First-principles data

* calcium- and zirconium-codoped wurtzite AlN, with 8.33% and 8.33% of cation sites occupied, respectively, (0001) film, ε_xx = ε_yy = +2%, single SQS cell (Al40Ca4Zr4N48): r²SCAN+rVV10 volume per cation site 22.98 Å³, c/a ratio 1.517, mean internal parameter u 0.3942, mean in-plane stress (positive if tensile) 6.9 GPa
* orthorhombic Pbca (antipolar) Hf0.5Zr0.5O2 doped with Al at a 6.25% cation-site fraction and O-deficient through 1.56% compensating and 1.56% uncompensated O-site vacancies, zero pressure, one Hf15Zr15Al2O62 SQS: r²SCAN+rVV10 volume per cation site 32.82 Å³
* monoclinic (P21/c) ZrO2 with La on 6.25% of the cation sites and compensating vacancies on 1.56% of the O sites, clamped to the polar phase's (001) plane at -2% biaxial strain, in its own lowest orientation, one quasi-random Zr30La2O63 cell: r²SCAN+rVV10 volume per cation site 34.47 Å³, mean in-plane stress (positive if tensile) -8.7 GPa
* Ce-doped tetragonal HfO2 (P42/nmc) with 6.25% of the cation sites substituted, on a (111) polar-phase template at -3% epitaxial strain, in its own energetically favored orientation, one Hf30Ce2O64 quasirandom configuration: r²SCAN+rVV10 (remark: the tetragonal cell is distorted, and is tetragonal only on average) volume per cation site 34.36 Å³, mean in-plane stress (positive if tensile) 1.3 GPa
* rock-salt Al0.67Sc0.33N with 6.25% Ge substitution and 2.08% compensating cation vacancies (both per cation site), zero pressure, one Al28Sc16Ge3N48 SQS: r²SCAN+rVV10 volume per cation site 18.79 Å³
* polar orthorhombic (space group No. 29) Hf0.5Zr0.5O2 co-substituted with Y (6.25% of cation sites) and Sc (6.25% of cation sites) plus compensating O-site vacancies (3.12% of O sites), cell relaxed to zero stress, single Hf14Zr14Y2Sc2O62 SQS, all units switched together via the tetragonal structure: r²SCAN+rVV10 (remark: the polar phase is strongly distorted) volume per cation site (at the transition state) 33.74 Å³, calculated band gap (at the transition state) 4.24 eV
* Pca2₁ HfO2 with 3.12% Cd on cation sites, compensated by vacancies on 1.56% of O sites, zero pressure, one Hf31CdO63 SQS: r²SCAN+rVV10 volume per cation site 33.23 Å³, mean polar displacement of the anions from their fluorite sites 0.280 Å
* wurtzite AlN with 25% Sc on the cation sublattice, (0001) film, ε_xx = ε_yy = +1%, single SQS cell (Al36Sc12N48): r²SCAN+rVV10 volume per cation site 22.64 Å³, c/a ratio 1.520, mean internal parameter u 0.3960, mean in-plane stress (positive if tensile) 3.3 GPa
* Pca2₁ ZrO2 with 6.25% Ca on cation sites, compensated by vacancies on 3.12% of O sites, unstressed, one Zr30Ca2O62 SQS, uniform polarization inversion, SA-type oxygen displacement across the cation planes, Pbcm structure on the path: r²SCAN+rVV10 (remark: the polar phase is strongly distorted) volume per cation site (at the transition state) 33.58 Å³, calculated band gap (at the transition state) 3.67 eV
* polar orthorhombic (space group No. 29) ZrO2 co-substituted with Gd (3.12% of cation sites) and Ga (3.12% of cation sites) plus compensating O-site vacancies (1.56% of O sites), zero pressure, one Zr30GdGaO63 SQS: r²SCAN+rVV10 volume per cation site 34.03 Å³, mean polar displacement of the anions from their fluorite sites 0.257 Å
* wurtzite AlN with Zn on 8.33% of the cation sites and V on 4.17% of the cation sites, stress-free, one quasi-random Al42Zn4V2N48 cell, uniform polarization reversal through the layered hexagonal structure: r²SCAN+rVV10 volume per cation site (at the transition state) 19.87 Å³, c/a ratio (at the transition state) 1.298, calculated band gap (at the transition state) 0.62 eV
* orthorhombic HfO2 (space group Pbca, antipolar), film constrained in plane to the (111) net of the polar phase, biaxially strained by -3%, in its own energetically favored orientation: r²SCAN+rVV10 volume per cation site 31.79 Å³, mean in-plane stress (positive if tensile) -13.7 GPa
* wurtzite Al0.75Sc0.25N with 8.33% Y on the cation sublattice, (0001) film, ε_xx = ε_yy = -3%, single SQS cell (Al32Sc12Y4N48): r²SCAN+rVV10 volume per cation site 22.82 Å³, c/a ratio 1.631, mean internal parameter u 0.3809, mean in-plane stress (positive if tensile) -9.9 GPa
* tetragonal (P42/nmc) HfO2 with Ti on 6.25% of the cation sites, clamped to the polar phase's (111) plane at 0% biaxial strain, in its own lowest orientation, one quasi-random Hf30Ti2O64 cell: r²SCAN+rVV10 volume per cation site 33.13 Å³, mean in-plane stress (positive if tensile) 0.4 GPa
* w-Al0.75Sc0.25N with 18.8% Ti and 6.25% compensating vacancies on the cation sublattice, zero pressure, one Al24Sc12Ti9N48 SQS: r²SCAN+rVV10 volume per cation site 22.59 Å³, c/a ratio 1.416, mean internal parameter u 0.4313
* layered hexagonal (held flat) AlN with Nd on 16.7% of the cation sites, stress-free, one quasi-random Al40Nd8N48 cell: r²SCAN+rVV10 volume per cation site 22.75 Å³, c/a ratio 1.308
* polar o-Hf0.5Zr0.5O2 co-doped on the cation sublattice with Y (12.5%) and Nb (12.5%), zero pressure, single Hf12Zr12Y4Nb4O64 SQS realization, lowest switching path found with all atoms free to move independently, 32 f.u.: r²SCAN+rVV10 volume per cation site (at the transition state) 34.17 Å³, calculated band gap (at the transition state) 3.66 eV
* B3-type Al0.75Sc0.25N:Hf with cation-site occupancies of 12.5% Hf and 4.17% compensating vacancies, zero pressure, one Al28Sc12Hf6N48 SQS: r²SCAN+rVV10 volume per cation site 23.97 Å³
* Ce-substituted Pca2₁ ZrO2, 6.25% of cation sites, (001) film, ε_xx = ε_yy = +1%, single SQS cell (Zr30Ce2O64): r²SCAN+rVV10 volume per cation site 34.85 Å³, mean polar displacement of the anions from their fluorite sites 0.267 Å, mean in-plane stress (positive if tensile) 4.1 GPa
* layered hexagonal AlN (layers constrained to be planar) doped with 18.8% Zn on the cation sublattice and charge-compensated by 6.25% vacancies on the N sublattice, zero pressure, one Al39Zn9N45 SQS: r²SCAN+rVV10 volume per cation site 20.11 Å³, c/a ratio 1.255
* wurtzite Al0.75Sc0.25N with Hf on 6.25% of the cation sites and compensating vacancies on 2.08% of the cation sites, (0001) film at -3% biaxial strain, one quasi-random Al32Sc12Hf3N48 cell: r²SCAN+rVV10 volume per cation site 22.23 Å³, c/a ratio 1.603, mean internal parameter u 0.3890, mean in-plane stress (positive if tensile) -10.3 GPa
* wurtzite GaN with 25% Yb on the cation sublattice, zero pressure, one Ga36Yb12N48 SQS: r²SCAN+rVV10 volume per cation site 25.05 Å³, c/a ratio 1.580, mean internal parameter u 0.3854
* Ti-doped tetragonal Hf0.5Zr0.5O2 (P42/nmc) with 6.25% of the cation sites substituted, zero pressure, one Hf15Zr15Ti2O64 SQS: r²SCAN+rVV10 volume per cation site 33.24 Å³
* silicon-doped HfO2, monoclinic P21/c polymorph, 6.25% cation-site doping, on a (111) polar-phase template at -1% epitaxial strain, in its own energetically favored orientation, one Hf30Si2O64 quasirandom configuration: r²SCAN+rVV10 (remark: the monoclinic phase is strongly distorted) volume per cation site 34.23 Å³, mean in-plane stress (positive if tensile) 0.8 GPa